At the r2SCAN level, a (10-11)-oriented surface of aluminum nitride [P63mc, #186] (wurtzite structure, 18.9 Å slab, relaxed in the 1×1 cell, cut between atomic planes 0.39 Å apart, with Al outermost on both sides, on one of the slab's two faces, for the outermost Al atom) (remark: may depend on the slab's thickness) shows a shortest Al-N distance (the lower of its 2 distinct values) of 1.784 Å, a shortest Al-N distance (the higher of its 2 distinct values) of 1.863 Å, an atomic magnetic moment (the lower of its 2 distinct values) of 0.01 μB and an atomic magnetic moment (the higher of its 2 distinct values) of 0.09 μB.